ωB97M-V//r2SCAN+rVV10 gives the reaction [C4H9S]* + LaCp3 → C5H5* + [C4H9S]La(C5H5)2* (LaCp3 = tris(cyclopentadienyl)lanthanum) at a full inhibitor layer of butanethiol (bound by BuSH + OH* → C4H9S* + H2O; 3.3 per nm²) on a-HfO₂ with an OH site density of 6.7 sites/nm² (1.19 nm² cell) (remark: not checked against measurements; one patch of a glass that a learned potential made) an E(separated products) − E(separated reactants) of 1.76 eV.
optB88-vdW//r2SCAN+rVV10 gives the reaction [C4H10N]* + Mo(CO)6 → [C4H10N]Mo(CO)5* + CO at a full inhibitor layer of butylamine (bound by BuNH2 → C4H10N* + ½ H2; 5.6 per nm²), less one molecule per cell, on bare TiN(100) (1.78 nm² cell) (remark: not checked against measurements) an adsorbed-product state energy with respect to the isolated reactants of 0.33 eV and an E(separated products) − E(separated reactants) of 0.50 eV.
optB88-vdW//r2SCAN+rVV10 predicts that the reaction AlH3(NMe3) → AlH3* + NMe3 (AlH3(NMe3) = trihydrido(trimethylamine)aluminium) at a full inhibitor layer of (dimethylamino)trimethylsilane (bound by SiMe3(NMe2) + H* → SiC3H9* + C2H7N; 2.8 per nm²) on amorphous SiO2 with 4.1 OH per nm² (1.45 nm² cell) (remark: not checked against measurements; one patch of a glass that a learned potential made; the slab has a lower form) has an E(separated products) − E(separated reactants) of 0.55 eV.
optB88-vdW//r2SCAN+rVV10 predicts that the reaction HfCl4 → HfCl4* (between the inhibitors) at a full inhibitor layer of (dimethylamino)trimethylsilane (bound by SiMe3(NMe2) → SiC5H14N* + ½ H2; 2.0 per nm²) on bare Rh(111) surface (0.99 nm² cell) (remark: not checked against measurements; its electronic state is in doubt; r2SCAN+rVV10's magnetism here may be an artefact; the inhibitors move aside, over an unknown barrier) has an adsorbed-product state energy with respect to the isolated reactants of -1.39 eV.
rev-vdW-DF2//r2SCAN+rVV10 gives the reaction Hf(NMe2)4 → Hf(NMe2)3* + NMe2* (Hf(NMe2)4 = tetrakis(dimethylamido)hafnium) at a full inhibitor layer of (dimethylamino)dimethyl(octyl)silane (bound by SiMe2(nOct)(NMe2) → SiC11H26N* + CH3*; 1.3 per nm²) on bare W(110) surface (1.48 nm² cell) (remark: not checked against measurements; a product has no bond to the surface, and might desorb; includes a rearrangement of the surface; the inhibitors move aside, over an unknown barrier) an adsorbed-product state energy with respect to the isolated reactants of 0.00 eV.
HSE06-D3(BJ)//r2SCAN+rVV10 predicts that the reaction MoCl5 → MoCl4* + Cl* at a full inhibitor layer of butylphosphonic acid (bound by BuPO3H2 → PC4H10O3* + H*; 2.8 per nm²), less one molecule per cell, on model of the native oxide film on cobalt, wurtzite CoO(0001) with bridging OH at a surface density of 5.7 nm⁻² (1.40 nm² cell) (remark: not checked against measurements; a surface atom is drawn up, over an unknown barrier; in the adsorbed product the ligand only bridges to the surface) has an adsorbed-product state energy with respect to the isolated reactants of -2.96 eV.
HSE06-D3(BJ)//r2SCAN+rVV10 gives the reaction N-H* + HfCp(NMe2)3 → N-Hf(NMe2)3* + CpH (HfCp(NMe2)3 = (cyclopentadienyl)tris(dimethylamido)hafnium) on Si(100)-(2×1), with one NH2 and one H on each dimer, and every NH2 on the same side of the row (1.18 nm² cell) (remark: not checked against measurements) an adsorbed-product state energy with respect to the isolated reactants of -0.38 eV, an E(separated products) − E(separated reactants) of 0.10 eV, a reaction energy from the separated reactants to the separated products, with the surface annealed of -0.02 eV and an energy required to desorb the gaseous product of 0.48 eV.
rev-vdW-DF2//r2SCAN+rVV10 gives the reaction imidazole → N2C3H3* + H* (by N-H scission) on bare Ru(0001) surface (1.01 nm² cell) (remark: not checked against measurements) an adsorbed-product state energy with respect to the isolated reactants of -1.98 eV.
RPBE//r2SCAN+rVV10 gives the reaction C6H9* + H2O → hexyne + OH* at a full inhibitor layer of 3-hexyne (bound by hexyne → C6H9* + ½ H2; 3.4 per nm²) on bare Co(0001) surface (1.47 nm² cell) (remark: r2SCAN+rVV10 missed its lab check on layers' densities and losses) an adsorbed-product state energy with respect to the isolated reactants of 0.43 eV, an E(separated products) − E(separated reactants) of -0.92 eV and an energy required to desorb the gaseous product of -1.35 eV.
r2SCAN+rVV10 gives the reaction C8H18O3P* + H2O → OctPO3H2 + OH* at a full inhibitor layer of octylphosphonic acid (bound by OctPO3H2 → PC8H18O3* + ½ H2; 5.4 per nm²) on bare Cu(111) surface (1.48 nm² cell) (remark: this method missed its lab check on layers' densities and losses; other bonds change too) an adsorbed-product state energy with respect to the isolated reactants of 0.40 eV, an E(separated products) − E(separated reactants) of 1.74 eV and an energy required to desorb the gaseous product of 1.34 eV.
HSE06-D3(BJ)//r2SCAN+rVV10 predicts that the reaction O-H* + Ru(EtCp)2 → O-Ru(EtCp)* + EtCpH (Ru(EtCp)2 = bis(ethylcyclopentadienyl)ruthenium) on hydroxylated wurtzite ZnO(0001), with 5.6 bridging OH per nm² (1.08 nm² cell) (remark: not checked against measurements; the polar slab has an unscreened field) has an adsorbed-product state energy with respect to the isolated reactants of 0.46 eV, an E(separated products) − E(separated reactants) of 1.47 eV and an energy required to desorb the gaseous product of 1.01 eV.
HSE06-D3(BJ)//r2SCAN+rVV10 gives the reaction Ru(chd)(CO)2* + H2 → RuH(chd)(CO)2* + H* (with that H on an atom that held the fragment) on amorphous MoO3 with 4.1 OH per nm² (a model of molybdenum's native oxide), carrying the product of Ru(chd)(CO)3 → Ru(chd)(CO)2* + CO (1.46 nm² cell) (remark: not checked against measurements; its electronic state is in doubt; one patch of a glass that a learned potential made; the precursor's own reaction is doubtful) an adsorbed-product state energy with respect to the isolated reactants of -1.20 eV.
r2SCAN+rVV10 gives the reaction N-H* + Ru(EtCp)2 → N-Ru(EtCp)* + EtCpH (Ru(EtCp)2 = bis(ethylcyclopentadienyl)ruthenium) on β-Si₃N₄(0001) slab with coverages of 6.0 nm⁻² for Si-H and 6.0 nm⁻² for NH (1.50 nm² cell) (remark: not checked against measurements; the gaseous product is hardly bound there) an adsorbed-product state energy with respect to the isolated reactants of 1.96 eV.
rev-vdW-DF2//r2SCAN+rVV10 predicts that the reaction HfCp(OMe)3 → Hf(OMe)3* + C5H5* (HfCp(OMe)3 = (cyclopentadienyl)trimethoxohafnium) on disordered RuO2 layer on Ru(0001), with 3.8 OH per nm² (a model of ruthenium's native oxide) (1.57 nm² cell) (remark: not checked against measurements; its electronic state is in doubt; one patch of a glass that a learned potential made) has an adsorbed-product state energy with respect to the isolated reactants (with annealing of the surface) of -1.96 eV.
rev-vdW-DF2//r2SCAN+rVV10 gives the reaction MoH(C5H5)2* + H2 → MoH2(C5H5)2* + H* (with that H on an atom that held the fragment, and then MoC10H12 leaves to the gas) on amorphous Ta2O5 with 4.7 OH per nm², carrying the product of O-H* + MoCp2H2 → O-MoH(C5H5)2* + H2 (1.27 nm² cell) (remark: not checked against measurements; one patch of a glass that a learned potential made; the precursor's own reaction is doubtful; the slab has a lower form) an adsorbed-product state energy with respect to the isolated reactants of -0.18 eV, an E(separated products) − E(separated reactants) of 1.01 eV and an energy required to desorb the gaseous product of 1.19 eV.
RPBE//r2SCAN+rVV10 gives the reaction 2 SiC4H11O3* → Si2C4H13O6* + C4H9* at a full inhibitor layer of butyltrihydroxysilane (bound by Si(nBu)(OH)3 → SiC4H11O3* + ½ H2; 5.2 per nm²) on bare Mo(110) (1.54 nm² cell) (remark: r2SCAN+rVV10 missed its lab check on layers' densities and losses; the products may lie far above their lowest places) a reaction energy ΔE, products in the adsorbed state of 2.08 eV.
optB88-vdW//r2SCAN+rVV10 gives the reaction Mo(cht)(CO)2* + H2 → Mo(cht)(CO)(H2)* + CO on AlN(0001), with NH2 on three in four of the top Al atoms and NH3 on the rest, carrying the product of Mo(cht)(CO)3 → Mo(cht)(CO)2* + CO (1.00 nm² cell) (remark: not checked against measurements; the polar slab has an unscreened field) an adsorbed-product state energy with respect to the isolated reactants of 1.39 eV, an E(separated products) − E(separated reactants) of 1.65 eV and an energy required to desorb the gaseous product of 0.26 eV.
r2SCAN+rVV10 predicts that the reaction O-[C3H9Si]* + Ru(EtCp)2 → O-Ru(EtCp)* + [C3H9Si]EtCp (Ru(EtCp)2 = bis(ethylcyclopentadienyl)ruthenium) at a full inhibitor layer of (dimethylamino)trimethylsilane (bound by SiMe3(NMe2) + H* → SiC3H9* + C2H7N; 2.3 per nm²), less one molecule per cell, on hydroxylated rutile SnO₂ (110) slab with 4.7 terminal OH/nm² and 4.7 bridging OH/nm² (1.29 nm² cell) (remark: not checked against measurements; a product has no bond to the surface, and might desorb; may be too low, as electrons probably enter the slab's coarsely sampled conduction band; other bonds change too; sensitive to the slab's thickness) has an E(separated products) − E(separated reactants) of 4.63 eV.
r2SCAN+rVV10 gives the reaction Ru(dmbd)(CO)2* + H2 → RuH(CO)2(dmbd·H)* on hydroxylated monoclinic ZrO2(-111), with 4.5 bridging OH per nm², carrying the product of Ru(dmbd)(CO)3 → Ru(dmbd)(CO)2* + CO (1.33 nm² cell) (remark: not checked against measurements) an adsorbed-product state energy with respect to the isolated reactants of 0.42 eV.
rev-vdW-DF2//r2SCAN+rVV10 gives the reaction MoO2Cl2 → MoO2Cl* + Cl* at a full inhibitor layer of aniline (bound by aniline → C6H6N* + ½ H2; 3.4 per nm²), less one molecule per cell, on bare WC(0001), ending in W (0.88 nm² cell) (remark: not checked against measurements; the layer has a lower form) an adsorbed-product state energy with respect to the isolated reactants of -4.78 eV.
rev-vdW-DF2//r2SCAN+rVV10 gives the reaction MoO2Cl2 → MoO2Cl* + Cl* (opening one of the surface's Si-Ge bonds) on Si0.5Ge0.5(100)-(2×1), with one H on each dimer atom (1.22 nm² cell) (remark: not checked against measurements; one random arrangement of the alloy) an adsorbed-product state energy with respect to the isolated reactants of -0.14 eV.
rev-vdW-DF2//r2SCAN+rVV10 gives the reaction N-H* + Ru(PhEt)(Et-chd) → N-Ru(Et-chd)(PhEt·H)* (Ru(PhEt)(Et-chd) = (1-ethyl-1,4-cyclohexadiene)(ethylbenzene)ruthenium) on amorphous Si2N2O with 1.7 NH2, 3.4 OH and 3.4 NH per nm² (1.18 nm² cell) (remark: not checked against measurements; its edge-sharing tetrahedra may be unusually reactive; one patch of a glass that a learned potential made; the slab has a lower form) an adsorbed-product state energy with respect to the isolated reactants of 0.47 eV.
r2SCAN+rVV10 predicts that the reaction HfCp(NMe2)3 → Hf(C5H5)(NMe2)2* + NMe2* (with further changes of bonds; HfCp(NMe2)3 = (cyclopentadienyl)tris(dimethylamido)hafnium) on clean (010) surface of orthorhombic NiSi (Pnma, b < a and b < c) (1.13 nm² cell) (remark: not checked against measurements; other bonds change too; the slab has a lower form) has an adsorbed-product state energy with respect to the isolated reactants of -2.34 eV.